Simulation summary

RPBE run on regular Si-N bond at the nitrogen-treated SiO2/4H-SiC interface, polar faces, 0.3 Å into the amorphous SiO2 from interface 1, the Si face, (0001), of 4H-SiC against nitrided SiO2, total charge 0, reaction: among the atoms of Si-N + HCl, a step that breaks Si-C and Cl-H and forms Si-Cl, Si-C and N-H (remark: one path at one site in one model; the reactants have a lower arrangement; not checked against measurements) finished: energy of the initial state with respect to the neutral site plus free HCl = 2.93 eV
RPBE run on ordinary bond between two Si atoms near the boundary between SiO2 and Si0.5Ge0.5(001) epitaxially strained to Si, 1.6 Å into the Si0.5Ge0.5 from interface 1, total charge 0, reaction: Si-Si + HCl → Si-Cl + H-Si (remark: one path at one site in one model; not checked against measurements) finished: energy of the initial state with respect to the neutral site plus free HCl = 1.29 eV, final-state energy relative to the isolated neutral site and gas-phase HCl = 1.94 eV